(11-20) PtNi3Cu2Al4 surface (space group P3m1, no. 156), 4.0 Å thick | HSE06 | calculated band gap Eg: 0.0 eV